## amorphous In-Ga-Zn oxide (In:Ga:Zn = 2:3:1), O atom (bonded to 1 In and 2 Ga at 1.88 to 2.13 Å), defect-free, quenched sample 5
r²SCAN results
remark: such values missed their lab check; a learned potential made the glass
NQCC C_Q for ¹⁷O: 5.94 MHz
asymmetry parameter η of the electric field gradient tensor: 0.26

## amorphous Ga2O3, O atom (bonded to 3 Ga; 3.44 Å from the defect) at an O vacancy (charge 0; the missing O was bonded to 3 Ga; nearest metals Ga at 1.6 Å, Ga at 1.8 Å, Ga at 2.1 Å, Ga at 3.1 Å and Ga at 3.3 Å)
r²SCAN results
remark: such values missed their lab check; a learned potential made the glass
NQCC C_Q for ¹⁷O: 6.20 MHz
asymmetry parameter η of the electric field gradient tensor: 0.33